We ran optB88-vdW//r2SCAN+rVV10 on HfCl4 adsorbed on Si-H-terminated α-cristobalite SiO2(101) (4.9 groups/nm²) (lateral cell area: 1.63 nm²) (remark: not checked against measurements) and found that its adsorption energy of the intact molecule, negative when bound is -0.51 eV.

We ran HSE06-D3(BJ)//r2SCAN+rVV10 on Mo(CO)6 adsorbed on a full inhibitor layer of methanesulfonic acid (bound by MeSO3H + NH2* → CH3SO3* + NH3; 3.4 per nm²) on amorphous Si3N4 with 4.3 NH2 and 4.3 NH per nm² (1.16 nm² cell) (remark: not checked against measurements; one patch of a glass that a learned potential made; the slab has a lower form) and found that its adsorption energy of the intact molecule, negative when bound is -0.71 eV.